Calculated properties

rev-vdW-DF2 gives Rh(C2H4)2* → Rh(C2H4)* + C2H4* on Rh(211) (remark: the barrier may be too low, as DFT didn't follow the whole path; an earlier saddle may be higher) a breaking Rh-C bond distance at the TS of 2.60 Å, a magnitude of the imaginary frequency at the transition state in the rigid-slab approximation of 59 cm^-1, a net QTAIM charge on the adsorbate in the transition state of -0.21 e and a change in forward activation energy on including zero-point energy of -0.07 eV.